Zn5STe4 [R3m] by PET-OMat-S (machine-learned potential) (remark: without LO-TO splitting) → highest phonon wavenumber at q = 0 (without LO–TO splitting) 288 cm-1